We ran Boltzmann equation in PET-MAD, on a structure that the potential relaxed and DFT didn't on TlF3 (space group Pnma, #62) (temperature: 300) and found that its share of the lattice thermal conductivity that is tunnelling between modes at 300 K by the Boltzmann equation in a learned potential is 17.41 %, its share of the heat-carrying phonons' scattering that is by four-phonon collisions at 300 K by the Boltzmann equation in a learned potential is 8.2 %, its free path beyond which half of the heat is carried at 300 K by the Boltzmann equation in a learned potential is 7.7 nm, its lattice thermal conductivity along a at 300 K by the Boltzmann equation in a learned potential is 3.02 W/(m K), its lattice thermal conductivity along b at 300 K by the Boltzmann equation in a learned potential is 2.09 W/(m K) and its lattice thermal conductivity along c at 300 K by the Boltzmann equation in a learned potential is 2.10 W/(m K). We ran Boltzmann equation in PET-MAD, on a structure that the potential relaxed and DFT didn't on BaAs2O6 (space group P-31m, #162) (temperature: 300) and found that its share of the lattice thermal conductivity that is tunnelling between modes at 300 K by the Boltzmann equation in a learned potential is 2.96 %, its share of the heat-carrying phonons' scattering that is by four-phonon collisions at 300 K by the Boltzmann equation in a learned potential is 5.7 %, its free path beyond which half of the heat is carried at 300 K by the Boltzmann equation in a learned potential is 21.1 nm, its lattice thermal conductivity along a at 300 K by the Boltzmann equation in a learned potential is 13.44 W/(m K), its lattice thermal conductivity along b at 300 K by the Boltzmann equation in a learned potential is 13.44 W/(m K) and its lattice thermal conductivity along c at 300 K by the Boltzmann equation in a learned potential is 5.21 W/(m K). When SiPS (space group Pnma) (temperature: 300) is calculated with Boltzmann equation in PET-MAD, on a structure that the potential relaxed and DFT didn't, the share of the lattice thermal conductivity that is tunnelling between modes at 300 K by the Boltzmann equation in a learned potential is 0.72 %, the share of the heat-carrying phonons' scattering that is by four-phonon collisions at 300 K by the Boltzmann equation in a learned potential is 7.0 %, the free path beyond which half of the heat is carried at 300 K by the Boltzmann equation in a learned potential is 63.9 nm, the lattice thermal conductivity along a at 300 K by the Boltzmann equation in a learned potential is 4.84 W/(m K), the lattice thermal conductivity along b at 300 K by the Boltzmann equation in a learned potential is 37.99 W/(m K) and the lattice thermal conductivity along c at 300 K by the Boltzmann equation in a learned potential is 9.00 W/(m K). When Bi4CuSnIr7Se11 (space group R3, #146) (temperature: 300) is calculated with Boltzmann equation in PET-MAD, on a structure that the potential relaxed and DFT didn't, the share of the lattice thermal conductivity that is tunnelling between modes at 300 K by the Boltzmann equation in a learned potential is 22.35 %, the share of the heat-carrying phonons' scattering that is by four-phonon collisions at 300 K by the Boltzmann equation in a learned potential is 20.7 %, the free path beyond which half of the heat is carried at 300 K by the Boltzmann equation in a learned potential is 14.1 nm, the lattice thermal conductivity along a at 300 K by the Boltzmann equation in a learned potential is 0.74 W/(m K), the lattice thermal conductivity along b at 300 K by the Boltzmann equation in a learned potential is 0.74 W/(m K) and the lattice thermal conductivity along c at 300 K by the Boltzmann equation in a learned potential is 1.03 W/(m K). We ran Boltzmann equation in PET-MAD, on a structure that the potential relaxed and DFT didn't on ZnSi2S (space group R3m, #160) (temperature: 300) and found that its share of the lattice thermal conductivity that is tunnelling between modes at 300 K by the Boltzmann equation in a learned potential is 0.40 %, its share of the heat-carrying phonons' scattering that is by four-phonon collisions at 300 K by the Boltzmann equation in a learned potential is 9.4 %, its free path beyond which half of the heat is carried at 300 K by the Boltzmann equation in a learned potential is 78.8 nm, its lattice thermal conductivity along a at 300 K by the Boltzmann equation in a learned potential is 24.67 W/(m K), its lattice thermal conductivity along b at 300 K by the Boltzmann equation in a learned potential is 24.67 W/(m K) and its lattice thermal conductivity along c at 300 K by the Boltzmann equation in a learned potential is 19.25 W/(m K). We ran Boltzmann equation in PET-MAD, on a structure that the potential relaxed and DFT didn't on Lu3NbO7 (space group P2_1/c, #14) (temperature: 300) and found that its share of the lattice thermal conductivity that is tunnelling between modes at 300 K by the Boltzmann equation in a learned potential is 26.69 %, its share of the heat-carrying phonons' scattering that is by four-phonon collisions at 300 K by the Boltzmann equation in a learned potential is 3.7 %, its free path beyond which half of the heat is carried at 300 K by the Boltzmann equation in a learned potential is 12.0 nm, its lattice thermal conductivity along a at 300 K by the Boltzmann equation in a learned potential is 1.53 W/(m K), its lattice thermal conductivity along b at 300 K by the Boltzmann equation in a learned potential is 2.17 W/(m K) and its lattice thermal conductivity along c at 300 K by the Boltzmann equation in a learned potential is 2.88 W/(m K). When Tb2GeO5 (space group C2/c, #15) (temperature: 300) is calculated with Boltzmann equation in PET-OMat, on a structure that the potential relaxed and DFT didn't, the share of the lattice thermal conductivity that is tunnelling between modes at 300 K by the Boltzmann equation in a learned potential is 18.85 %, the share of the heat-carrying phonons' scattering that is by four-phonon collisions at 300 K by the Boltzmann equation in a learned potential is 8.7 %, the free path beyond which half of the heat is carried at 300 K by the Boltzmann equation in a learned potential is 15.3 nm, the lattice thermal conductivity along a at 300 K by the Boltzmann equation in a learned potential is 1.92 W/(m K), the lattice thermal conductivity along b at 300 K by the Boltzmann equation in a learned potential is 2.24 W/(m K) and the lattice thermal conductivity along c at 300 K by the Boltzmann equation in a learned potential is 1.98 W/(m K). When La2ThO4S (space group R-3m) (temperature: 300) is calculated with Boltzmann equation in PET-MAD, on a structure that the potential relaxed and DFT didn't, the share of the lattice thermal conductivity that is tunnelling between modes at 300 K by the Boltzmann equation in a learned potential is 3.16 %, the share of the heat-carrying phonons' scattering that is by four-phonon collisions at 300 K by the Boltzmann equation in a learned potential is 4.0 %, the free path beyond which half of the heat is carried at 300 K by the Boltzmann equation in a learned potential is 25.5 nm, the lattice thermal conductivity along a at 300 K by the Boltzmann equation in a learned potential is 7.68 W/(m K), the lattice thermal conductivity along b at 300 K by the Boltzmann equation in a learned potential is 7.68 W/(m K) and the lattice thermal conductivity along c at 300 K by the Boltzmann equation in a learned potential is 3.94 W/(m K). We ran Boltzmann equation in PET-MAD, on a structure that the potential relaxed and DFT didn't on ordered MgSe0.5S0.5 (space group P-4m2, #115) (temperature: 300) and found that its share of the lattice thermal conductivity that is tunnelling between modes at 300 K by the Boltzmann equation in a learned potential is 0.40 %, its share of the heat-carrying phonons' scattering that is by four-phonon collisions at 300 K by the Boltzmann equation in a learned potential is 10.1 %, its free path beyond which half of the heat is carried at 300 K by the Boltzmann equation in a learned potential is 108.8 nm, its lattice thermal conductivity along a at 300 K by the Boltzmann equation in a learned potential is 23.53 W/(m K), its lattice thermal conductivity along b at 300 K by the Boltzmann equation in a learned potential is 23.53 W/(m K) and its lattice thermal conductivity along c at 300 K by the Boltzmann equation in a learned potential is 18.32 W/(m K). When KBaYWO6 (space group F-43m) (temperature: 300) is calculated with Boltzmann equation in PET-MAD, on a structure that the potential relaxed and DFT didn't, the share of the lattice thermal conductivity that is tunnelling between modes at 300 K by the Boltzmann equation in a learned potential is 11.94 %, the share of the heat-carrying phonons' scattering that is by four-phonon collisions at 300 K by the Boltzmann equation in a learned potential is 15.7 %, the free path beyond which half of the heat is carried at 300 K by the Boltzmann equation in a learned potential is 9.7 nm, the lattice thermal conductivity along a at 300 K by the Boltzmann equation in a learned potential is 3.72 W/(m K), the lattice thermal conductivity along b at 300 K by the Boltzmann equation in a learned potential is 3.72 W/(m K) and the lattice thermal conductivity along c at 300 K by the Boltzmann equation in a learned potential is 3.72 W/(m K). We ran Boltzmann equation in PET-OMat, on a structure that the potential relaxed and DFT didn't on KFePt2O6 (space group P-31m, #162) (temperature: 300) and found that its share of the lattice thermal conductivity that is tunnelling between modes at 300 K by the Boltzmann equation in a learned potential is 2.98 %, its share of the heat-carrying phonons' scattering that is by four-phonon collisions at 300 K by the Boltzmann equation in a learned potential is 6.8 %, its free path beyond which half of the heat is carried at 300 K by the Boltzmann equation in a learned potential is 21.2 nm, its lattice thermal conductivity along a at 300 K by the Boltzmann equation in a learned potential is 9.98 W/(m K), its lattice thermal conductivity along b at 300 K by the Boltzmann equation in a learned potential is 9.98 W/(m K) and its lattice thermal conductivity along c at 300 K by the Boltzmann equation in a learned potential is 1.14 W/(m K). We ran Boltzmann equation in PET-MAD, on a structure that the potential relaxed and DFT didn't on ordered Cs0.5K3Na0.5PbGe3 (space group Pa-3, #205) (temperature: 300) and found that its share of the lattice thermal conductivity that is tunnelling between modes at 300 K by the Boltzmann equation in a learned potential is 45.22 %, its share of the heat-carrying phonons' scattering that is by four-phonon collisions at 300 K by the Boltzmann equation in a learned potential is 8.0 %, its free path beyond which half of the heat is carried at 300 K by the Boltzmann equation in a learned potential is 10.8 nm, its lattice thermal conductivity along a at 300 K by the Boltzmann equation in a learned potential is 0.22 W/(m K), its lattice thermal conductivity along b at 300 K by the Boltzmann equation in a learned potential is 0.22 W/(m K) and its lattice thermal conductivity along c at 300 K by the Boltzmann equation in a learned potential is 0.22 W/(m K). When ZnAlRhO4 (space group P4_122, #91) (temperature: 300) is calculated with Boltzmann equation in PET-MAD, on a structure that the potential relaxed and DFT didn't, the share of the lattice thermal conductivity that is tunnelling between modes at 300 K by the Boltzmann equation in a learned potential is 1.40 %, the share of the heat-carrying phonons' scattering that is by four-phonon collisions at 300 K by the Boltzmann equation in a learned potential is 3.9 %, the free path beyond which half of the heat is carried at 300 K by the Boltzmann equation in a learned potential is 188.5 nm, the lattice thermal conductivity along a at 300 K by the Boltzmann equation in a learned potential is 29.82 W/(m K), the lattice thermal conductivity along b at 300 K by the Boltzmann equation in a learned potential is 29.82 W/(m K) and the lattice thermal conductivity along c at 300 K by the Boltzmann equation in a learned potential is 30.34 W/(m K). When BaMg6Si2As2 (space group R-3m, #166) (temperature: 300) is calculated with Boltzmann equation in PET-MAD, on a structure that the potential relaxed and DFT didn't, the share of the lattice thermal conductivity that is tunnelling between modes at 300 K by the Boltzmann equation in a learned potential is 3.51 %, the share of the heat-carrying phonons' scattering that is by four-phonon collisions at 300 K by the Boltzmann equation in a learned potential is 6.6 %, the free path beyond which half of the heat is carried at 300 K by the Boltzmann equation in a learned potential is 20.6 nm, the lattice thermal conductivity along a at 300 K by the Boltzmann equation in a learned potential is 5.07 W/(m K), the lattice thermal conductivity along b at 300 K by the Boltzmann equation in a learned potential is 5.07 W/(m K) and the lattice thermal conductivity along c at 300 K by the Boltzmann equation in a learned potential is 2.29 W/(m K). We ran Boltzmann equation in PET-MAD, on a structure that the potential relaxed and DFT didn't on LiTaO2 (space group P63/mmc) (temperature: 300) and found that its share of the lattice thermal conductivity that is tunnelling between modes at 300 K by the Boltzmann equation in a learned potential is 0.52 %, its share of the heat-carrying phonons' scattering that is by four-phonon collisions at 300 K by the Boltzmann equation in a learned potential is 12.2 %, its free path beyond which half of the heat is carried at 300 K by the Boltzmann equation in a learned potential is 34.5 nm, its lattice thermal conductivity along a at 300 K by the Boltzmann equation in a learned potential is 29.30 W/(m K), its lattice thermal conductivity along b at 300 K by the Boltzmann equation in a learned potential is 29.30 W/(m K) and its lattice thermal conductivity along c at 300 K by the Boltzmann equation in a learned potential is 7.68 W/(m K). We ran Boltzmann equation in PET-MAD, on a structure that the potential relaxed and DFT didn't on CuTcO4 (space group Cmcm, #63) (temperature: 300) and found that its share of the lattice thermal conductivity that is tunnelling between modes at 300 K by the Boltzmann equation in a learned potential is 15.75 %, its share of the heat-carrying phonons' scattering that is by four-phonon collisions at 300 K by the Boltzmann equation in a learned potential is 17.3 %, its free path beyond which half of the heat is carried at 300 K by the Boltzmann equation in a learned potential is 7.8 nm, its lattice thermal conductivity along a at 300 K by the Boltzmann equation in a learned potential is 2.00 W/(m K), its lattice thermal conductivity along b at 300 K by the Boltzmann equation in a learned potential is 1.96 W/(m K) and its lattice thermal conductivity along c at 300 K by the Boltzmann equation in a learned potential is 1.34 W/(m K). We ran Boltzmann equation in PET-OMat, on a structure that the potential relaxed and DFT didn't on MgO (space group Fm-3m, #225) (temperature: 300) and found that its share of the lattice thermal conductivity that is tunnelling between modes at 300 K by the Boltzmann equation in a learned potential is 0.59 %, its share of the heat-carrying phonons' scattering that is by four-phonon collisions at 300 K by the Boltzmann equation in a learned potential is 12.2 %, its free path beyond which half of the heat is carried at 300 K by the Boltzmann equation in a learned potential is 34.3 nm, its lattice thermal conductivity along a at 300 K by the Boltzmann equation in a learned potential is 44.90 W/(m K), its lattice thermal conductivity along b at 300 K by the Boltzmann equation in a learned potential is 44.90 W/(m K) and its lattice thermal conductivity along c at 300 K by the Boltzmann equation in a learned potential is 44.90 W/(m K). In experiments on it, the thermal conductivity is 37.7 W/(m K) (298 K) and the thermal conductivity is 40 W/(m K) (ceramic, 298 K, approximate typical value, dense, fine-grained). When Zn2AsI (space group Pna2_1, #33) (temperature: 300) is calculated with Boltzmann equation in PET-MAD, on a structure that the potential relaxed and DFT didn't, the share of the lattice thermal conductivity that is tunnelling between modes at 300 K by the Boltzmann equation in a learned potential is 42.45 %, the share of the heat-carrying phonons' scattering that is by four-phonon collisions at 300 K by the Boltzmann equation in a learned potential is 14.4 %, the free path beyond which half of the heat is carried at 300 K by the Boltzmann equation in a learned potential is 9.4 nm, the lattice thermal conductivity along a at 300 K by the Boltzmann equation in a learned potential is 0.63 W/(m K), the lattice thermal conductivity along b at 300 K by the Boltzmann equation in a learned potential is 0.55 W/(m K) and the lattice thermal conductivity along c at 300 K by the Boltzmann equation in a learned potential is 0.67 W/(m K). We ran Boltzmann equation in PET-MAD, on a structure that the potential relaxed and DFT didn't on Be2AlPN4 (space group I-42m, #121) (temperature: 300) and found that its share of the lattice thermal conductivity that is tunnelling between modes at 300 K by the Boltzmann equation in a learned potential is 0.14 %, its share of the heat-carrying phonons' scattering that is by four-phonon collisions at 300 K by the Boltzmann equation in a learned potential is 2.0 %, its free path beyond which half of the heat is carried at 300 K by the Boltzmann equation in a learned potential is 147.7 nm, its lattice thermal conductivity along a at 300 K by the Boltzmann equation in a learned potential is 134.50 W/(m K), its lattice thermal conductivity along b at 300 K by the Boltzmann equation in a learned potential is 134.50 W/(m K) and its lattice thermal conductivity along c at 300 K by the Boltzmann equation in a learned potential is 97.39 W/(m K). We ran Boltzmann equation in PET-OMat, on a structure that the potential relaxed and DFT didn't on CuVO2 (space group R-3m) (temperature: 300, grain: 50) and found that its share of the lattice thermal conductivity that is tunnelling between modes at 300 K by the Boltzmann equation in a learned potential is 1.19 %, its share of the heat-carrying phonons' scattering that is by four-phonon collisions at 300 K by the Boltzmann equation in a learned potential is 17.7 %, its free path beyond which half of the heat is carried at 300 K by the Boltzmann equation in a learned potential is 17.0 nm, its lattice thermal conductivity along a at 300 K by the Boltzmann equation in a learned potential is 12.87 W/(m K), its lattice thermal conductivity along b at 300 K by the Boltzmann equation in a learned potential is 12.87 W/(m K) and its lattice thermal conductivity along c at 300 K by the Boltzmann equation in a learned potential is 22.57 W/(m K). When BaGa4Te7 (space group Pmn2_1, #31) (temperature: 300) is calculated with Boltzmann equation in PET-MAD, on a structure that the potential relaxed and DFT didn't, the share of the lattice thermal conductivity that is tunnelling between modes at 300 K by the Boltzmann equation in a learned potential is 21.15 %, the share of the heat-carrying phonons' scattering that is by four-phonon collisions at 300 K by the Boltzmann equation in a learned potential is 20.1 %, the free path beyond which half of the heat is carried at 300 K by the Boltzmann equation in a learned potential is 11.4 nm, the lattice thermal conductivity along a at 300 K by the Boltzmann equation in a learned potential is 0.36 W/(m K), the lattice thermal conductivity along b at 300 K by the Boltzmann equation in a learned potential is 0.63 W/(m K) and the lattice thermal conductivity along c at 300 K by the Boltzmann equation in a learned potential is 0.58 W/(m K). When Ca2HgAs2 (space group Cmc2_1, #36) (temperature: 300) is calculated with Boltzmann equation in PET-MAD, on a structure that the potential relaxed and DFT didn't, the share of the lattice thermal conductivity that is tunnelling between modes at 300 K by the Boltzmann equation in a learned potential is 18.80 %, the share of the heat-carrying phonons' scattering that is by four-phonon collisions at 300 K by the Boltzmann equation in a learned potential is 10.6 %, the free path beyond which half of the heat is carried at 300 K by the Boltzmann equation in a learned potential is 16.6 nm, the lattice thermal conductivity along a at 300 K by the Boltzmann equation in a learned potential is 1.21 W/(m K), the lattice thermal conductivity along b at 300 K by the Boltzmann equation in a learned potential is 0.72 W/(m K) and the lattice thermal conductivity along c at 300 K by the Boltzmann equation in a learned potential is 0.92 W/(m K). When CuB3S4 (space group C2/m) (temperature: 300) is calculated with Boltzmann equation in PET-MAD, on a structure that the potential relaxed and DFT didn't, the share of the lattice thermal conductivity that is tunnelling between modes at 300 K by the Boltzmann equation in a learned potential is 11.59 %, the share of the heat-carrying phonons' scattering that is by four-phonon collisions at 300 K by the Boltzmann equation in a learned potential is 11.5 %, the free path beyond which half of the heat is carried at 300 K by the Boltzmann equation in a learned potential is 5.7 nm, the lattice thermal conductivity along a at 300 K by the Boltzmann equation in a learned potential is 1.74 W/(m K), the lattice thermal conductivity along b at 300 K by the Boltzmann equation in a learned potential is 5.44 W/(m K) and the lattice thermal conductivity along c at 300 K by the Boltzmann equation in a learned potential is 2.28 W/(m K). We ran Boltzmann equation in PET-MAD, on a structure that the potential relaxed and DFT didn't on ordered RuGe0.5Si0.5 (space group P2_1, #4) (temperature: 300) and found that its share of the lattice thermal conductivity that is tunnelling between modes at 300 K by the Boltzmann equation in a learned potential is 2.00 %, its share of the heat-carrying phonons' scattering that is by four-phonon collisions at 300 K by the Boltzmann equation in a learned potential is 6.8 %, its free path beyond which half of the heat is carried at 300 K by the Boltzmann equation in a learned potential is 35.9 nm, its lattice thermal conductivity along a at 300 K by the Boltzmann equation in a learned potential is 6.75 W/(m K), its lattice thermal conductivity along b at 300 K by the Boltzmann equation in a learned potential is 7.10 W/(m K) and its lattice thermal conductivity along c at 300 K by the Boltzmann equation in a learned potential is 6.85 W/(m K).